Calculated properties

Si in No. 227, germanium replacing silicon at the Shockley partial of 30° character, Burgers vector 1/6⟨112⟩, line along ⟨110⟩, glide plane (111), core structure: glide set, with its core atoms paired along the line, one defect per 15.4 Å of line / r²SCAN (remark: this method missed its lab check) / segregation energy to the dislocation for charge state 0, sign chosen so that positive means attraction 0.06 eV
GaAs in No. 216, As-site Ga in the core of the 30° As-core Shockley partial, Burgers vector 1/6⟨112⟩, line along ⟨110⟩, glide plane (111), core structure: glide set, with its core atoms paired along the line, one defect per 16.0 Å of line / r²SCAN (remark: this method missed its lab check in Si; includes the potential of a charged line, which depends on the cell) / defect–dislocation interaction energy, attraction counted as positive, Fermi energy 0.1 eV above the valence band edge 1.25 eV / defect–dislocation interaction energy, attraction counted as positive, Fermi energy 0.65 eV above the valence band edge 1.21 eV
SiC in No. 186, nitrogen replacing carbon at the silicon-core 30° Shockley partial basal dislocation, 4H polytype, Burgers vector 1/3⟨1-100⟩, line along ⟨11-20⟩, glide plane (0001), core structure: glide set, with its core atoms paired along the line, one defect per 12.3 Å of line / r²SCAN (remark: this method missed its lab check in Si) / segregation energy to the dislocation for charge state +1, sign chosen so that positive means attraction 0.25 eV
Mo in Im-3m, Ta on Mo's site at the 1/2⟨111⟩ edge dislocation, Burgers vector 1/2⟨111⟩, line along ⟨112⟩, glide plane (110), one defect per 7.7 Å of line / RPBE on PBEsol geometries (remark: the same calculation in r2SCAN missed its lab check in other metals) / defect–dislocation interaction energy, with attraction counted as positive 0.22 eV